DFT results

Task: estimate the r²SCAN+rVV10 result for CuInGeSe$_{4}$ (I$\bar{4}$).
Answer: atomic volume 25.1 Å³/atom